Calculated properties

[r2SCAN+rVV10 with HSE06 band edges] galena (PbS) (space group Fm-3m), Ge on Pb's site (remark: this method missed its lab check): only stable charge state = 0.00 e
[DFT-r2SCAN] α-quartz silica (space group P3221, #154), nearest-neighbor H_i–Zr_Si pair, lowest-energy structure taken separately for each charge (remark: not checked against measurements): lowest diagonal component of the elastic dipole tensor in its principal axes, for charge state -1 and a Fermi level at the valence band edge (positive if it swells the crystal) = 2.7 eV, middle principal elastic dipole moment at charge -1, Fermi level at VBM (sign convention: positive expands the crystal) = 7.6 eV, largest elastic dipole eigenvalue at charge -1, Fermi energy at the valence-band maximum (positive if the lattice expands) = 11.1 eV
[rev-vdW-DF2] the reaction SiH2OC(CH3)(CHC(CH3)(O))* → acac* + SiH2* on Ir(100), acac: acetylacetonate (remark: not checked against measurements): ΔE_rxn (species adsorbed separately) = 0.02 eV
[r2SCAN+rVV10] short-circuited Re(0001)/Pca2_1-HfO2(111)/Re(0001) heterostructure, 6 cation planes thick, hcp Re strained to fit the film, abrupt single-domain model, polarization counted from cubic fluorite, at the interface that the polarization points toward (remark: not checked against measurements): interface distance d from the film's terminal cations to the electrode's first atomic layer = 2.89 Å, interface-plane rumpling on the electrode side = 0.33 Å, net Bader charge on the half of the electrode adjacent to the interface = -0.63 e/nm², mean Bader charge q_Bader of the film's outermost O = -1.29 e, furthest extent of the film's oxygen beyond its last cation layer towards the electrode = 0.75 Å
[r2SCAN ΔSCF on r2SCAN+rVV10 geometries] bare GaAs(110) surface, C atom (bonded to O and Co; one of 2 alike) of intact adsorbed CoCp(CO)2, at a coverage of 0.74/nm² (remark: its lab check passed, but had no case like this; less sure, as electrons probably drifted into a level that the hole pulls down): C 1s core ionization energy (relative to the vacuum level of the surface with no adsorbate, calibrated using one experimental peak) = 292.47 eV
[harmonic transition-state theory on rev-vdW-DF2] TiCl4(ads) → TiCl3(ads) + Cl(ads) on Al3Ti(110) (Al termination, H precoverage 17.1 nm⁻²), supercell area of 1.4 nm² (remark: this method missed its lab check on clean surfaces' barriers; the search may have missed a lower arrangement of the layer; may be too fast, as any rise to the separated fragments isn't counted): log10 of the probability of reaction per impinging gas molecule at 300 °C, provided the layer does not block it = 0.0
[DFT-HSE06] monoclinic hafnium oxide, nearest-neighbor Zr_Hf–La_Hf pair, charge +1, spin 1, about C1 symmetry, nucleus: Hf with 7 O at 2.00 to 2.30 Å, 3.98 Å from the atom with the most spin: site spin magnetisation (Voronoi-cell integration) = -0.013 electrons, N_s↑ − N_s↓ in the atom's PAW sphere = -0.001 electrons, integrated d spin density inside the atomic PAW sphere = -0.013 electrons
[harmonic transition-state theory on optB88-vdW//rev-vdW-DF2] the reaction ZrCp2Cl2* → Zr(cyclo[CCHCHCHCH])CpCl2* + H* on Si-terminated ZrSi2(021) (axes c < a < b) (remark: the same calculation in rev-vdW-DF2 missed its lab check on barriers; the barrier may be far too high, as the path may not begin at the reactant's lowest pose): 200 °C forward rate constant, log10(k/s⁻¹) = 1.4, 300 °C forward rate constant, log10(k/s⁻¹) = 3.3, 400 °C forward rate constant, log10(k/s⁻¹) = 4.7, log₁₀(k_−1/s⁻¹), reverse step, per site with θ = 1 for each reacting adsorbate, T = 300 °C = -4.9, log10 γ at 300 °C, γ = reaction probability per gas-surface collision = -4.7
[HSE06 ΔSCF] GaN with SiO2 films on its polar faces, O atom (bonded to 2 Si at 1.63 Å with an angle of 139°; 2.1 Å from the defect's centre; 4.7 Å into the amorphous SiO2 from the interface at the N face (000-1) of GaN) at an O vacancy (charge 0; 4.1 Å into the amorphous SiO2 from the interface at the N face (000-1) of GaN) in a stack (remark: atoms' shifts narrowly missed their lab check; one small model of the interface): ΔE_B(O 1s) relative to the same atom in the defect-free system = -0.17 eV
[DFT-r2SCAN] AlIr (space group Pm-3m, #221), Ti_Ir (remark: not checked against measurements; the ideal crystal is unstable in this method): solution energy of Ti relative to bulk Ti and bulk Ir = 1.37 eV
[r2SCAN+rVV10 on rescaled r2SCAN geometries] Ta4N5 (space group I4/m), F trapped at a vacancy of N, the lowest of the inequivalent N sites, F next to 4 Ta and 12 N (remark: not checked against measurements; includes the vacancy's move to another kind of site): binding energy of interstitial fluorine to the vacancy excluding ZPE (positive for attraction) = 3.00 eV, vacancy trap binding energy for the fluorine interstitial (attraction positive, r2SCAN ZPVE included) = 3.03 eV
[rev-vdW-DF2] bare (010) surface of β-Ga2O3, band of the Hf-O stretch of O bonded to Ga and Hf (mixed with the Ga-O stretch of O bonded to Ga and Hf; one mode per cell) at the reacting site after the step HfCl4 → HfCl3* + Cl*, 1.4 nm² surface cell (remark: other bonds also changed, which the equation doesn't show; the product may have lower forms): average bond length for the stretching mode = 1.882 Å
[DFT-r2SCAN] amorphous Ga-Zn oxide (Ga:Zn = 1:5), 9 O atoms (those within 4 Å of the defect) at an O vacancy (charge 0; the missing O was bonded to 1 Ga and 2 Zn; nearest metals Ga at 1.5 Å, Zn at 1.5 Å, Zn at 2.2 Å, Zn at 3.2 Å and Zn at 3.6 Å) (remark: not checked against measurements; a learned potential made the glass): initial-state ⟨E_B(defect) − E_B(no defect)⟩ for the O 1s level of the same atoms = 0.04 eV
[HSE06 on r2SCAN geometries] amorphous Ga-Zn oxide (Ga:Zn = 2:1), O atom (bonded to 2 Ga and 1 Zn; 3.08 Å from the defect) at an O vacancy holding one H (charge +1; as H on metal; the missing O was bonded to 2 Ga and 1 Zn; nearest metals Ga at 1.9 Å, Zn at 2.0 Å, Ga at 2.5 Å, Ga at 2.5 Å and Zn at 3.5 Å) (remark: such values missed their lab check; a learned potential made the glass; includes a lasting rearrangement of the glass): C_Q(¹⁷O) = 5.75 MHz
[r2SCAN+rVV10] amorphous InGaZnO4 with 6.9 OH per nm², surface Ga atom (bonded to 4 O, and to O of the adsorbate; 2.3 Å below the adsorbate-free surface's top heavy atom) beside the adsorbed product of the step O-SnMe(NMe2)2* + H2O → O-SnMe(NMe2)(OH)* + HNMe2 (earlier: SnMe(NMe2)3 binds at O-H and loses NMe2 as HNMe2), coverage 0.86 per nm² (remark: one small patch, and a learned potential made the glass; the surface is metastable, as it has a lower form; the product may have lower forms): Ga-O bond length (min) = 1.87 Å, largest bond length d(Ga–O) = 1.96 Å, distance from surface Ga to the bonded O atom of the adsorbate = 2.25 Å
[DFT-r2SCAN] B1-phase AlN with In occupying 8.33% and Y occupying 8.33% of cation sites, σ = 0, single SQS configuration, Al40In4Y4N48 (remark: the same calculation in r2SCAN+rVV10 missed its lab check): ΔE vs. wurtzite (B4) = 446.3 meV per formula unit
[DFT-r2SCAN] P42/nmc ZrO2 containing 3.12 cation% Ca, compensating O vacancies on 1.56% and further uncompensated O vacancies on 3.12% of the O sites, σ = 0, single SQS configuration, Zr31CaO61 (remark: the same calculation in r2SCAN+rVV10 missed its lab check): E − E_Pca2_1 = 12.3 meV per formula unit
[ωB97X-D3(BJ)] transition state of the gas-phase protolysis ScCp3 + N2H4 → Sc(NH2NH)Cp2 + CpH, S = 0 pathway, step 1 of 2: Sc-C bond length (bond that breaks during the reaction) = 3.86 Å, Sc-C MBO (bond broken on reaction) = 0.12, H-N bond length (bond that breaks during the reaction) = 1.04 Å, H-N MBO (bond broken on reaction) = 0.86, distance between the Sc and N atoms that become bonded in the reaction = 2.13 Å, bond order (Mayer) of the Sc–N bond formed on going from reactants to products = 0.96
[DFT-HSE06] wurtzite zinc oxide, nearest-neighbor S_O–Cu_Zn pair, charge +1, spin 1, about Cs symmetry, nucleus: Zn with 4 O at 1.94 to 2.03 Å, 3.03 Å from the atom with the most spin (remark: the isotropic part lacks core polarization): ⁶⁷Zn isotropic hyperfine interaction A_iso = -3.45 MHz, ⁶⁷Zn anisotropic hyperfine constant b (A∥ = a + 2b) = 0.42 MHz
[HSE06 on r2SCAN geometries] amorphous ternary oxide containing indium and zinc in a mole ratio of 5 to 1, metal atom (of those within 4 Å) whose 1s level changes most at an O vacancy (charge +2) (remark: such values missed their lab check, which had only other elements; a learned potential made the glass; some sites aren't minima in HSE06; some sites include a lasting rearrangement of the glass): site-averaged magnitude of C_Q for ¹¹⁵In coordinated to 6 O (4 sites) = 237 MHz
[HISS] N on Si's site near the interface of SiO2 on Si(001) (model 2), 0.8 Å into the amorphous SiO2 from interface 1 (remark: one site in one model; includes a wider rearrangement of the stack; its rebonding leaves an atom further out short of a bond; its depth differs with its charge; the same calculation in HSE06 missed its lab check): +1/-1 CTL with respect to the VBM of Si = 1.14 eV
[RPBE//r2SCAN+rVV10] clean (2×2) adatom-reconstructed Si(111) surface, with rest atoms, after uptake of 5.2 Cl atoms/nm², removal of one surface atom as SiCl4(g), 1.53 nm² supercell (remark: not checked against measurements; a rebuilt layer, which a real surface needn't reach; an upper bound): E_rem, lowest value among the sites found, any ligands sourced from the surface = 4.05 eV
[DD-r2SCAN] rhombohedral lanthanum aluminate, nearest-neighbor Ca_La–Ca_La pair, lowest-energy structure taken separately for each charge (remark: rough, as the host's stress is far from linear; not checked against measurements): relaxation volume in charge state -1 with the Fermi level at the valence band maximum = -3.8 Å^3, relaxation volume of the defect with charge -1, electron chemical potential at the CBM = -2.5 Å^3
[RPBE] diffusion of the pair of substitutional Sb and a vacancy on Si sites along the (103)[010] symmetric tilt grain boundary in C11b WSi2 (remark: not checked against measurements): defect formation energy at the boundary minus that of the same defect in bulk WSi2 = -1.01 eV